Simulation summary

When CaAsS3 (R-3, no. 148) is calculated with HSE06+D3(BJ), the computed band-gap energy is 3.08 eV. We ran DFT (r2SCAN) on GdTaO4 (P2/c) (remark: doubtful: it includes the strain energy of another functional's geometry) and found that its formation energy from the elements is -3.54 eV atom⁻¹. When Ta5W2 (C2/m) is calculated with DFT (r2SCAN), the B_0 is 229 GPa. When GaAl2Sb3 (P3m1) is calculated with DFT (r2SCAN), the computed direct band gap is 0.734 eV. When Pb3Fe2Mn (Cmmm, no. 65) is calculated with hybrid DFT (HSE06), the volume per atom is 22.3 Å^3/atom. We ran DFT (r2SCAN) on ordered MgSnTe0.75S0.25Se (P1, no. 1) and found that its volume per atom is 26.4 Å^3/atom. When Ni2Mn3PtFe2 (R3m, no. 160) is calculated with DFT (r2SCAN) (remark: doubtful), the volume per atom is 13.2 Å^3/atom. We ran DFT-PBEsol on YCuC (P42/mmc) and found that its B_0 is 127 GPa.